DFT results

tetragonal intermetallic NbPd6Cu (#123) by OFR2 -> density of states within about 0.4 eV of the Fermi level 0.758 states/eV per atom
hexagonal zirconium palladium antimonide (ZrPd2Sb) (#194), germanium at the antimony position (Ge_Sb), 1 out of 8 by r2SCAN -> density of states within about 0.4 eV of the Fermi level 0.510 states/eV per atom
orthorhombic SnSi3CGe3 (#38), bismuth at the silicon position (Bi_Si) (4-fold site), 1 out of 12 by LDA -> density of states within about 0.4 eV of the Fermi level 0.275 states/eV per atom
Ca2Ga5Al3 (P-4m2), neutral Ga-on-Al antisite (5-fold site), 30-atom cell by PBEsol -> density of states within about 0.4 eV of the Fermi level 0.270 states/eV per atom
orthorhombic intermetallic NiCu5Al2 (#70) by PBEsol -> density of states within about 0.4 eV of the Fermi level 0.376 states/eV per atom
niobium molybdenum sulfide (Nb2MoS6), 2D sheet by PBEsol -> density of states within about 0.4 eV of the Fermi level 0.603 states/eV per atom
hexagonal YSi2, lithium at the silicon position (Li_Si), Li doping level: 12.5% by HSE06 -> density of states within about 0.4 eV of the Fermi level 0.307 states/eV per atom
C15 TiCo2 (#227), copper at the titanium position (Cu_Ti), 1 out of 8 by HSE06 -> density of states within about 0.4 eV of the Fermi level 0.804 states/eV per atom
rhombohedral B6C (#166) by r2SCAN+SOC (remark: doubtful: the average over energy may be far from the value at the Fermi level itself, and can even change the other way) -> density of states within about 0.4 eV of the Fermi level 0.137 states/eV per atom
AgCu2I4 (I-4), neutral Cu-on-Ag antisite, 35-atom cell by r2SCAN -> density of states within about 0.4 eV of the Fermi level 0.767 states/eV per atom
hexagonal YScCS (#186) by PBEsol -> density of states within about 0.4 eV of the Fermi level 0.121 states/eV per atom
monoclinic intermetallic Pd3Au2AgSn6 (#12) by HSE06 -> density of states within about 0.4 eV of the Fermi level 0.281 states/eV per atom
hexagonal Ti3Sn, magnesium at the tin position (Mg_Sn), 1 out of 6 by HSE06 -> density of states within about 0.4 eV of the Fermi level 0.688 states/eV per atom
tetragonal intermetallic V3W2Al (#123), neutral tungsten-on-aluminum antisite defect (W_Al), supercell of 24 atoms by PBEsol -> density of states within about 0.4 eV of the Fermi level 0.834 states/eV per atom
orthorhombic calcium rhodium indium antimonide (Ca2Rh4InSb3) (#21), cadmium at the antimony position (Cd_Sb) (5-fold site), 1 out of 9 by TM -> density of states within about 0.4 eV of the Fermi level 0.549 states/eV per atom
Cu5Ge (R32), Ga substituting for Ge, 1 in 4 by PBEsol+D3(BJ) -> density of states within about 0.4 eV of the Fermi level 0.266 states/eV per atom
cubic gold zinc germanide (AuZnGe) (#216), silver at the gold position (Ag_Au), 1 out of 8 by r2SCAN -> density of states within about 0.4 eV of the Fermi level 0.269 states/eV per atom
Ti5Hf2C2N5 (P-1) by HSE06 -> density of states within about 0.4 eV of the Fermi level 0.246 states/eV per atom
MgHf3Pd4 (P4/mmm), neutral N interstitial, 32-atom cell by PBEsol -> density of states within about 0.4 eV of the Fermi level 0.753 states/eV per atom
cubic palladium copper boride (Pd5Cu5B2) (#216), neutral oxygen interstitial (O_i), supercell of 24 atoms by HSE06 -> density of states within about 0.4 eV of the Fermi level 0.239 states/eV per atom
PdIn (Pm-3m) by AM05 -> density of states within about 0.4 eV of the Fermi level 0.341 states/eV per atom
orthorhombic Zr3Co4Ge2Si2 (#71), neutral cobalt-on-germanium antisite defect (Co_Ge), supercell of 33 atoms by HISS -> density of states within about 0.4 eV of the Fermi level 0.329 states/eV per atom
rock-salt ScP (#225), tellurium at the phosphorus position (Te_P), 1 out of 27 by HISS -> density of states within about 0.4 eV of the Fermi level 0.077 states/eV per atom
BaRh2In9 (P6/mmm) by MS-B86bl -> density of states within about 0.4 eV of the Fermi level 0.280 states/eV per atom